Within PBEsol on HSE06 geometries, N on O's site next to P on Si's site in HfSiO4 (I41/amd) (charge -1, spin 1/2, about C1 symmetry, nucleus: O with 1 Si at 1.61 Å and 2 Hf at 2.18 to 2.19 Å, 2.19 Å from the atom with the most spin, the lower in isotropic coupling's size of 2 such) (remark: this charge is never the stable one; not a gapped ground state in this method) is found to have an isotropic ¹⁷O hyperfine coupling a of 5.67 MHz, an axial ¹⁷O hyperfine coupling b (A∥ = a + 2b) of -0.79 MHz and a net spin on the atom (in its Voronoi cell) of 0.029 electrons.
the Si-N bond-breaking reaction in wet etching of silicon nitride by aqueous H₃PO₄ plus H₃O⁺ (cluster model SiF₃-N(SiH₃)₂) (associative mechanism, 3 additional explicit waters, preformed etchant complex at 1 mol/L) was studied in PBE0-D3(BJ)/SMD//B3LYP-D4 (remark: this method missed its lab check; the change with temperature is unreliable; ωB97M-V's Si-N barriers are far below those from measured etch rates), where its log10 of the Eyring rate per bond in s⁻¹ (80 °C, 1 mol/L of preassociated etchant) equals 4.5 and its log10 of the Eyring rate per bond in s⁻¹ (160 °C, 1 mol/L of preassociated etchant) equals 4.0.